formula; space group; case; theory; mean density of states in a window of roughly ±0.4 eV centred on EF [states/eV per atom]
NiMoP; P-62m, #189; Cu at the Ni position (Cu(Ni)), sublattice concentration 1/9; DFT-PBEsol; 0.658